Calculated properties

Sr$_2$Ca$_2$As$_2$O (No. 35) was studied in r2SCAN, where its volume equals 25 Å³ per atom.